* MnGeO3 (R-3), on the lattice of MnSnO3: DFT-PBEsol net magnetic moment 0.00 μB per atom
* monoclinic PtPdGeSi (No. 8): PET-OMAD-S (machine-learned potential) shear modulus (Hill average) 56.32 GPa, Young's modulus (Hill average) 151.2 GPa, highest zone-centre vibration of the computed cell 379.4 cm⁻¹, energy relative to the Pm order -4.960 meV/atom
* tetragonal CoNiAl₂ (No. 123), under 8 GPa pressure: MEAM (force field) (remark: doubtful: it relaxed to a cell whose proportions differ from the given one's by over 8%; without LO-TO splitting) highest zone-center phonon frequency 469 cm⁻¹
* orthorhombic Fe₂Pt₃PdNi₂ (No. 25): DFT (LDA) (remark: doubtful: it includes the strain energy of another functional's geometry) formation energy -0.11 eV per atom
* trigonal SnGeSi (No. 156): PBE+D3(BJ) density of states within about 0.2 eV of the Fermi level 0.039 states/eV per atom
* monoclinic Tl₂ZnZrS₄ (No. 12), (001) biaxial strain, ε = +1%: DFT-PBE longest distance from Tl to its first shell of neighbours 3.750 Å, strain normal to the (001) plane -1.069 %
* rhombohedral RuRh (No. 166): DFT-PBEsol density 12.57 g/cm³, mean distance to the nearest neighbour 2.668 Å, lattice constant a 2.668 Å, lattice constant c 13.12 Å, mean distance from the Rh site to its 12 nearest neighbours 2.671 Å
* trigonal Ga₃P₂Sb (No. 156): PET-OMAD-S+D3(BJ) (machine-learned potential) bulk modulus 71 GPa
* tetragonal ordered Nb₀.₅Ta₀.₅C (No. 123): PET-MAD-S 1.6 (machine-learned potential) (remark: without LO-TO splitting) highest zone-center phonon frequency 515 cm⁻¹
* orthorhombic tricobalt carbide (No. 62): DFT (LDA) density of states within about 0.4 eV of the Fermi level 1.204 states/eV per atom, spin polarisation near the Fermi level -44.04 %, largest spin moment on one atom 0.942 μB
* monoclinic strontium dicarbide, under uniaxial strain of -3% in the [001] direction, other dimensions fixed: DFT-PBE mean electron effective mass 0.51 electron masses
* Ni6TlAlN2 (P4/mmm), +0.75% biaxial strain in the (001) plane: DFT-PBEsol lattice constant a 3.811 Å, lattice constant c 7.549 Å, density 9.264 g/cm³, mean distance to the nearest neighbour 2.045 Å, shortest distance from Al to its first shell of neighbours 2.569 Å, longest distance from Al to its first shell of neighbours 2.695 Å
* orthorhombic ordered Hf₀.₅Zr₀.₅S₂ (No. 59): DFT-PBE volume 20.7 Å³ per atom
* Ge3Sn3N8 (R-3m), +2% biaxial strain in the (11-20) plane, other dimensions held: rSCAN hole mass (harmonic mean over directions) 0.727 m_e
* InAlP2 (R3m), +1% biaxial strain in the (0001) plane: DFT-PBE strain normal to the (0001) plane -0.523 %
* tetragonal PbAl₂HfO₆ (No. 123): SCAN (remark: doubtful) hole mass (harmonic mean over directions) 0.471 m_e